We ran r²SCAN-L on Rh substituting for Ta (site 1 of 2) in BiTaO4 (space group P-1) (1 in 4) (remark: doubtful: it includes the strain energy of another functional's geometry) and found that its substitution energy E_sub is 8.78 eV.
We ran HSE06 on the Fe_Ni defect (4-fold site) in orthorhombic calcium nickel zinc silicide (Ca2Ni3ZnSi4) (space group C222) (1 in 9) (remark: doubtful) and found that its substitution energy E_sub is 0.61 eV.